DFT results

## 5-layer stack of MoS2 in AbA BcB CbC AcA CaC stacking, sites labeled bottom to top, uppercase for anions and lowercase for cations
r2SCAN+rVV10 results
Δz between the facing atomic planes of layers 1 and 2 (bottom layer = 1): 3.098 angstrom
Δz between the facing atomic planes of layers 2 and 3 (bottom layer = 1): 3.108 angstrom
Δz between the facing atomic planes of layers 3 and 4 (bottom layer = 1): 3.090 angstrom
Δz between the facing atomic planes of layers 4 and 5 (bottom layer = 1): 3.117 angstrom

## 3C-silicon carbide (F-43m, No. 216), boron-on-silicon substitution (B_Si), 3C polytype, charge 0, spin 1/2, about C3v symmetry, nucleus: B with 3 C at 1.65 to 1.66 Å, part of the defect, 2.42 Å from the atom with the most spin
HSE06 results
remark: in a test radical the isotropic part was over 25% off the all-electron value
principal ¹¹B hyperfine coupling constant of smallest magnitude: 2.25 MHz
boron-11 HFC principal value (second largest in magnitude): -4.33 MHz
principal ¹¹B hyperfine coupling constant with the largest absolute value: -4.33 MHz
core spin-polarisation contribution to the ¹¹B Fermi contact term: -0.42 MHz

## clean rhodium (111) surface, reaction B2H6 → H* + B2H5* (dissociative adsorption), 0.99 nm² slab cell
RPBE//r2SCAN+rVV10 results
remark: not checked against measurements; its electronic state is in doubt; other bonds change too; r2SCAN+rVV10's magnetism here may be an artefact
reaction energy from separated reactants to product: -0.88 eV

## amorphous InGaZnO_x (In/Ga/Zn molar ratio 5/1/6), O atom (bonded to 1 Ga and 2 Zn at 1.82 to 1.99 Å), melt-quench model no. 2, without defects
LAK on r2SCAN geometries results
remark: such values missed their lab check; a learned potential made the glass
¹⁷O C_Q: -2.75 MHz

## fifth intermediate in the aqueous cleavage of the Si-N bond of Si(NHSiH3)2F-NHSiH3 (a cluster model of silicon nitride) by water (helped by NH4⁺), 3 further explicit waters, etchant at 1 mol/L, associative path; at this point: adduct
B3LYP-D4/C-PCM results
Si-N bond distance (bond to the leaving group): 1.981 angstrom
new Si–O bond length: 1.689 angstrom
angle between the newly formed bond and the leaving-group bond: 86 deg

## NbF3* on Si-terminated NbSi2(10-12)
detailed balance with unit sticking on rev-vdW-DF2 results
remark: this method missed its lab check on binding energies; the surface itself rearranges; some starts fell apart, so it may be short-lived
base-10 logarithm of the desorption rate constant in s⁻¹ at 200 °C: -17.3
base-10 logarithm of the desorption rate constant in s⁻¹ at 300 °C: -11.0
base-10 logarithm of the desorption rate constant in s⁻¹ at 400 °C: -6.6

## ceria (cerium dioxide), carbon-on-cerium substitution (C_Ce)
HSE06 results
d_min(C–O), q = +4: 1.26 angstrom
magnitude of the C displacement from its lattice site for defect charge +4: 1.41 angstrom
d_min(C–O), q = 0: 1.27 angstrom
magnitude of the C displacement from its lattice site for defect charge 0: 1.42 angstrom

## gaseous Zn(triaz)2, triaz: 1,3-diisopropyltriazenido
PBE0-D3(BJ) results
dipole moment: 0.00 D
orbital energy of the HOMO: -6.06 eV
theoretical frontier orbital energy gap: 5.62 eV
zero-point vibrational energy (ZPVE): 1071.4 kJ/mol
standard molar entropy at 298 K: 698 J/(mol K)
harmonic ν̃ of the most intense IR band: 1434 cm^-1